Computed values

| compound | symmetry | system | theory | remark | result | observed |
|---|---|---|---|---|---|---|
| Mo4S3Se2Te3 | P3m1 | Re substituting for Mo (site 2 of 4), 1 in 12 | PBE+D3(BJ) | - | substitution energy 1.2 eV | - |
| Al₂Ga₄PN₅ | P1 | - | DFT (PBEsol) | - | mixing enthalpy with respect to Cm Ga₆PN₅ and Cm Al₆PN₅ 15.81 meV/atom | - |
| YAuSn | - | (101̄0) thin film, thickness of about 8 Å, with substitution of the outermost Sn by Ge | r2SCAN meta-GGA | - | E_vac − E_F 4.4 eV | - |
| MgCd2HgSe4 | Cm | (010) surface, 6.4 Å film | DFT (PBEsol) | - | specific surface energy 0.4 J/m^2 | - |
| magnesium monosulfide | - | (001) thin film, thickness of about 10 Å, with substitution of the outermost Mg by Cd | r2SCAN meta-GGA | - | ionization potential (IP) 5.0 eV | - |
| Ta₂Ga₃Ag₃ | P4̄m2 | - | DFT (PBE) | - | electronic DOS in a window of about ±0.4 eV centered on the Fermi energy 0.726 states/eV per atom | - |
| Sc₂Al₃GaN₆ | Cm | - | DFT (PBEsol) | - | formation energy per atom -1.3 eV per atom | - |
| zinc-blende CuCl | F-43m | (110) surface, 5.6 Å film | DFT-LDA | - | calculated minimum vertical band gap 1.687 eV | bulk CuCl (F-43m): band gap = 3.4 eV (direct) |
| geikielite (magnesium titanium trioxide) | - | phosphorus incorporated on the oxygen sublattice, dopant: P, 16.7% | DFT (PBEsol) | - | cell spin magnetic moment 1 μB; largest atomic spin magnetic moment 0.396 μB | - |
| In₂CS | R3m | silicon incorporated on the indium sublattice (4-fold site), site fraction 1/26 | PET-OMat-S (machine-learned potential) | - | substitution energy -0.1 eV | - |
| platinum disulphide | P3̄m1 | atomically thin sheet, 3-layer stack | HSE06 hybrid DFT | - | conduction band minimum below the vacuum level 4.8 eV | - |
| HfSeTe | P3̄m1 | atomically thin sheet, 1L | DFT-LDA | - | cleavage energy 0.3 J/m^2 | - |
| V2TaMoC4 | C2/m | - | PET-OMAD-S (machine-learned potential) | - | formation energy per atom -0.4 eV per atom | - |
| NbSiC₂ | Cm | - | DFT (PBE) | - | electronic DOS in a window of about ±0.4 eV centered on the Fermi energy 0.344 states/eV per atom | - |
| AgCuAl2O4 | P-6m2 | (11-20) surface, 7.3 Å film | PBE+D4 | doubtful: it includes the strain energy of another functional's geometry | specific surface energy 1.6 J/m^2 | - |
| W₃SiGe₅ | Fmm2 | (010) surface, 21.2 Å thin film | DFT (PBE) | - | specific surface energy 1.6 J/m^2 | - |